DFT results

Task: estimate the DFT (r2SCAN) result for MgZnSn2As2P2 in C2.
Answer: atomic volume 25.1 A^3/atom

Task: estimate the r2SCAN+rVV10 result for Sn2O(CN2) in Pccn.
Answer: atomic volume 16.4 A^3/atom

Q: What does DFT (r2SCAN) give for HgNaGe in P2_1/c?
A: The atomic volume is 23.5 A^3/atom.

Q: What does r2SCAN+rVV10 give for PbCs2Te3 in C2/m?
A: The atomic volume is 45.7 A^3/atom.

Q: What does DFT (r2SCAN) give for InPtHo in P-62m?
A: The atomic volume is 21.3 A^3/atom.

Task: estimate the DFT (r2SCAN) result for Ti5VC3 in C2/m.
Answer: atomic volume 12.8 A^3/atom

Q: What does DFT (r2SCAN) give for La16SnSi23O72 in Cm?
A: The atomic volume is 14.6 A^3/atom.

Q: What does DFT (r2SCAN) give for BiCdAu2 in P4/mmm?
A: The atomic volume is 21.6 A^3/atom.